Simulation summary

1. MgCdZn2O4 [Pm]: MACE-MPA-0 (machine-learned potential) incompressibility 107 GPa